DFT results

ScTiIrGa in P4mm, #99, 193Ir Mössbauer effect
functional: DFT (r2SCAN)
isomer shift against Ir metal (Ir): 1.27 mm/s

Ti12Al3Sn in Pmmm, #47
functional: DFT (r2SCAN)
field gradient Vzz (Sn): 1.71 ×10²¹ V/m²
field gradient's asymmetry (Sn): 0.27